DFT results

Crystal & Case & Theory & Remark & Result \\
\hline
pristine W(110) & reaction phenol → C6H5O* + H* (by C-H scission), 1.13 nm² cell, gas at 10 Pa & transition-state theory on r2SCAN+rVV10 & this method missed its lab check on sticking probabilities; assumes that the H is carried off; with estimated vibrations & log10 of the net rate per site in s⁻¹, ignoring competing reactions (150 °C) 3.4; log10 of the net rate per site in s⁻¹, ignoring competing reactions (250 °C) 4.3; log10 of the net rate per site in s⁻¹, ignoring competing reactions (350 °C) 4.3; log10 of the net rate per site in s⁻¹, ignoring competing reactions (450 °C) 4.3 \\
V_O defect in the interface region of a-HfO$_2$ on a-Al$_2$O$_3$ & 0.9 Å into the amorphous HfO2 from interface 1, total charge +1, reaction: H in the O vacancy → the vacancy + H on a nearby anion & r2SCAN + harmonic transition-state theory & one path at one site in one model; an end point may not be fully relaxed; only H's modes are counted, with one too many at the saddle; no tunnelling; not checked against measurements & kinetic isotope effect on the forward rate, hydrogen over deuterium (at 125 °C) 0.8; kinetic isotope effect on the forward rate, hydrogen over deuterium (at 400 °C) 0.9; kinetic isotope effect on the reverse rate, hydrogen over deuterium (at 125 °C) 1.6; kinetic isotope effect on the reverse rate, hydrogen over deuterium (at 400 °C) 1.3 \\